Simulation summary

Within r2SCAN+rVV10, Fe5Ga intermetallic [P4/mmm, #123] is found to have a density of states within about 0.2 eV of the Fermi level of 0.620 states/eV per atom, a spin polarisation near the Fermi level of -46.63 % and a largest spin moment on one atom of 2.863 μB.